Simulation summary

compound  space group  system  functional  remark  common logarithm of the permeability coefficient in atoms per metre per second at 100 °C  common logarithm of the permeability coefficient in atoms per metre per second at 400 °C  common logarithm of the permeability coefficient in atoms per metre per second at 800 °C
MoSi₂  I4/mmm, no. 139  Hᵢ diffusion, over-barrier hopping only, fastest axis, (001) in-plane, in H₂ at 1 bar, treated as a dilute solid solution with no compound precipitating  RPBE + harmonic transition-state theory on rescaled r²SCAN geometries and vibrations  not checked against measurements  -3.6  6.7  11.4
RuO₂  P4₂/mnm, no. 136  Clᵢ diffusion, Cl on the O site with that atom kicked out in the ground state, along the fastest diffusion direction, [001], at 1 bar Cl₂, assuming a dilute solution and no compound formation  RPBE + harmonic transition-state theory on rescaled r²SCAN geometries and vibrations  not checked against measurements; run without spin, though r2SCAN would give the crystal moments; one saddle of the network is mostly a move of host atoms, with an assumed prefactor; an unconverged hop may be higher; reaching this path from the most stable site may cost more  -68.7  -30.4  -12.5
ZrB₂  P6/mmm, no. 191  Oᵢ diffusion, fast-diffusion direction, which lies in the (001) plane, H₂O/H₂ atmosphere at 1 bar per gas, dilute-limit model excluding compound formation  r²SCAN+rVV10 + harmonic transition-state theory on rescaled r²SCAN geometries and vibrations  not checked against measurements  -42.0  -14.5  -1.4
Pt  Fm3̄m, no. 225  Sᵢ diffusion, p(H₂S) = p(H₂) = 1 bar, assuming a dilute solution and no compound formation  RPBE + harmonic transition-state theory on rescaled r²SCAN geometries and vibrations  not checked against measurements; run without spin, though r2SCAN would give the crystal moments; the small cell strains the interstitial, raising its energy; the small cell strains the saddle, raising its energy  -28.3  -6.9  3.1
TiSi₂  Fddd, no. 70  Iᵢ diffusion, in its equilibrium configuration I kicks out a host Si and occupies its site, along the fastest diffusion direction [001] (a shortest, c longest), HI and H₂ partial pressures of 1 bar each, assuming a dilute solution and no compound formation  r²SCAN+rVV10 + harmonic transition-state theory on rescaled r²SCAN geometries and vibrations  not checked against measurements; the small cell strains the interstitial, raising its energy; the small cell strains the saddle, raising its energy; one saddle of the network is mostly a move of host atoms, with an assumed prefactor; one hop wasn't confirmed by a DFT saddle, so a barrier may be higher  -87.8  -41.1  -19.4
Al  Fm3̄m, no. 225  Pᵢ diffusion, P_P2 = 1 bar, hypothetical dilute solution with compound formation suppressed  RPBE + harmonic transition-state theory on rescaled r²SCAN geometries and vibrations  not checked against measurements; the barrier differs much at the rougher settings that chose the path  -5.9  4.4  9.3
MoN  Pnma, no. 62  Oᵢ diffusion, O on the N site with that atom kicked out in the ground state, along the fastest diffusion direction, [010], at 1 bar O₂, assuming a dilute solution and no compound formation  PBEsol + harmonic transition-state theory on rescaled r²SCAN geometries and vibrations  not checked against measurements; the defect's cell may have distorted, which slightly raises its energy; the lowest interstitial has a host atom off its site, which may take a high barrier to reach; in the undisturbed crystal it would dissolve less, bind to vacancies much more strongly and perhaps move faster; the small cell strains the saddle, raising its energy; one saddle of the network is mostly a move of host atoms, with an assumed prefactor; one hop wasn't confirmed by a DFT saddle, so a barrier may be higher; a lower path may have been missed; reaching this path from the most stable site may cost more  -35.4  -11.9  -1.0
NbAl₃  I4/mmm, no. 139  Bᵢ diffusion, fast-diffusion direction, little anisotropy, B₂H₆/H₂ atmosphere at 1 bar per gas, dilute-limit model excluding compound formation  r²SCAN+rVV10 + harmonic transition-state theory on rescaled r²SCAN geometries and vibrations  not checked against measurements  -24.1  -1.0  10.1